Calculated properties

W<sub>3</sub>Mo<sub>2</sub>(010) surface [Fmmm], 4.5-Å-thick slab by EAM (force field) → surface energy per unit area 2.4 J m⁻²
zinc-blende gallium(III) antimonide(110) surface [F-43m], 6.5-Å-thick slab by LDA → surface energy per unit area 0.7 J m⁻²
orthorhombic PtSi [Pnma], (010) surface, 7.3 Å film by WC (remark: doubtful: it includes the strain energy of another functional's geometry) → surface energy per unit area 1.6 J m⁻²
Sr<sub>2</sub>HfZrO<sub>6</sub>(001) surface [P2<sub>1</sub>/c], 5.9-Å-thick slab by PBEsol (remark: doubtful: it includes the strain energy of another functional's geometry) → surface energy per unit area 1.1 J m⁻²
In2AlSb3 [P3m1], (11-20) surface, 6.8 Å film by PET-OMAD-S (machine-learned potential) → surface energy per unit area 0.5 J m⁻²
RuPdSi<sub>2</sub>(001) surface [P2<sub>1</sub>], 9.4-Å-thick slab by optB86b-vdW (remark: doubtful: it includes the strain energy of another functional's geometry) → surface energy per unit area 2.0 J m⁻²
RuAl2N3 [Pmmn], (010) surface, 4.2 Å film by PET-OMAD-S (machine-learned potential) → surface energy per unit area 1.2 J m⁻²
Hf<sub>2</sub>CH(10-10) surface [R-3m], 4.7-Å-thick slab by LDA (remark: doubtful: it includes the strain energy of another functional's geometry) → surface energy per unit area 2.7 J m⁻²